DFT results

HSE06 on r²SCAN geometries predicts that B-doped β-Ga2O3 (C2/m, 8.33% of Ga sites substituted, 3.2×10²¹ cm⁻³) (periodic array of neutral dopants, site beside 4 O, at the undoped r2SCAN lattice, no spin-orbit coupling) (remark: not checked against measurements) has a root-mean-square matrix element for electron scattering by dopants, multiplied by the cell volume, at wavevector transfer 0.87 Å⁻¹ and 1.74 eV from the band edge of 58 eV Å³.

TASK on r²SCAN geometries predicts that heavily Cl-doped In2O3 (Ia-3) with 2.08% substitution on the O sublattice (9.5×10²⁰ cm⁻³) (periodic array of neutral dopants, at the undoped r2SCAN lattice, no spin-orbit coupling) (remark: not checked against measurements) has a root-mean-square matrix element for electron scattering by dopants, multiplied by the cell volume, at wavevector transfer 0.62 Å⁻¹ and 1.21 eV from the band edge of 19 eV Å³.

TASK on r²SCAN geometries predicts that Sn-doped β-Ga2O3 (C2/m, 4.17% of Ga sites substituted, 1.6×10²¹ cm⁻³) (periodic array of neutral dopants, site beside 6 O, at the undoped r2SCAN lattice, site symmetry m, no spin-orbit coupling) (remark: not checked against measurements) has a root-mean-square matrix element for electron scattering by dopants, multiplied by the cell volume, at wavevector transfer 0.67 Å⁻¹ and 1.21 eV from the band edge of 94 eV Å³.

r2SCAN meta-GGA predicts that heavily tin-doped InP (F-43m, 1.2×10²¹ dopant atoms/cm³ on 6.25% of the indium sites) (periodic array of neutral dopants, at the undoped r2SCAN+rVV10 lattice, no spin-orbit coupling) (remark: not checked against measurements) has a root-mean-square matrix element for electron scattering by dopants, multiplied by the cell volume, at wavevector transfer 1.07 Å⁻¹ and 0.81 eV from the band edge of 86 eV Å³.

r2SCAN meta-GGA predicts that 4H-SiC (P63mc) with N on 0.781% of the C sites (3.8×10²⁰ cm⁻³) (periodic array of neutral dopants, site beside 4 Si (hexagonal), at the undoped r2SCAN lattice, site symmetry 3m, no spin-orbit coupling) (remark: not checked against measurements; another form is close in energy, and other methods may prefer it) has a root-mean-square matrix element for electron scattering by dopants, multiplied by the cell volume, at wavevector transfer 1.18 Å⁻¹ and 0.00 eV from the band edge of 34 eV Å³.

TASK on r²SCAN geometries gives crystalline germanium (Fd-3m) with 2.0×10²⁰ cm⁻³ of silicon impurities occupying 0.463% of the lattice sites (periodic array of neutral dopants, at the undoped r2SCAN lattice, no spin-orbit coupling, conduction band edge taken at L) (remark: not checked against measurements) a root-mean-square matrix element for electron scattering by dopants, multiplied by the cell volume, at wavevector transfer 1.11 Å⁻¹ and 0.03 eV from the band edge of 26 eV Å³.

TASK on r²SCAN geometries gives SnO2 (P42/mnm) doped on the Sn site at an atomic ratio Ge/(Ge + Sn) = 3.12% (8.6×10²⁰ cm⁻³) (periodic array of neutral dopants, at the undoped r2SCAN lattice, no spin-orbit coupling) (remark: not checked against measurements) a root-mean-square matrix element for electron scattering by dopants, multiplied by the cell volume, at wavevector transfer 0.66 Å⁻¹ and 1.28 eV from the band edge of 16 eV Å³.

HSE06 on r²SCAN geometries gives 4H-SiC (P63mc) with a substitutional Sn concentration of 1.0×10²¹/cm³ (2.08% of Si lattice sites) (periodic array of neutral dopants, site beside 4 C (hexagonal), at the undoped r2SCAN lattice, site symmetry 3m, no spin-orbit coupling) (remark: not checked against measurements; another form is close in energy, and other methods may prefer it) a root-mean-square matrix element for electron scattering by dopants, multiplied by the cell volume, at wavevector transfer 1.18 Å⁻¹ and 0.00 eV from the band edge of 17 eV Å³.

LAK on r²SCAN geometries predicts that 3C-SiC:Bi (F-43m, 1.56% of C sites, [Bi] = 7.6×10²⁰ cm⁻³) (periodic array of neutral dopants, at the undoped r2SCAN lattice, no spin-orbit coupling) (remark: not checked against measurements) has a root-mean-square matrix element for electron scattering by dopants, multiplied by the cell volume, at wavevector transfer 1.44 Å⁻¹ and 0.00 eV from the band edge of 230 eV Å³.

r2SCAN meta-GGA gives Sb-doped Si3Ge (P-4m2, 1.5×10²¹ cm⁻³, 12.5% of Ge sites substituted) (ordered alloy, periodic array of neutral dopants, at the undoped r2SCAN lattice, no spin-orbit coupling) (remark: not checked against measurements) a root-mean-square matrix element for electron scattering by dopants, multiplied by the cell volume, at wavevector transfer 1.14 Å⁻¹ and 0.20 eV from the band edge of 54 eV Å³.

r2SCAN meta-GGA gives ZnO:Al (P63mc, [Al] = 1.2×10²¹ cm⁻³, 2.78% of Zn sites) (periodic array of neutral dopants, at the undoped r2SCAN lattice, no spin-orbit coupling) (remark: not checked against measurements) a root-mean-square matrix element for electron scattering by dopants, multiplied by the cell volume, at wavevector transfer 0.60 Å⁻¹ and 1.05 eV from the band edge of 13 eV Å³.

r2SCAN meta-GGA predicts that silicon-doped P6₃mc ZnO with 2.08% substitution on the zinc sublattice (8.8×10²⁰ dopant atoms/cm³) (periodic array of neutral dopants, at the undoped r2SCAN lattice, no spin-orbit coupling) (remark: not checked against measurements) has a root-mean-square matrix element for electron scattering by dopants, multiplied by the cell volume, at wavevector transfer 0.60 Å⁻¹ and 1.05 eV from the band edge of 23 eV Å³.